| Formula | Space group | Theory | Remark | Highest zone-center phonon [cm-1] |
|---|---|---|---|---|
| monoclinic iron(II) dihydrogen diphosphate (FeH2P2O7) | C2/c, #15 | r2SCAN+U | without LO-TO splitting | 2802 |
| trigonal Mo2ScTlO8 | P-3m1, #164 | r²SCAN | without LO-TO splitting | 983 |